DFT results

compound & case & functional & remark & position of the +2/+1 defect level above the bixbyite In$_2$O$_3$ valence band maximum [eV] \\
\hline
N on O's site with added H near the interface of amorphous Al2O3 on bixbyite In2O3(001) & 2.5 Å into the bixbyite In2O3 from interface 1 & HISS & one site in one model; a metastable level in HSE06; the passivant doesn't stay bonded at the defect; its depth differs with its charge; the same calculation in HSE06 missed its lab check & 0.82 \\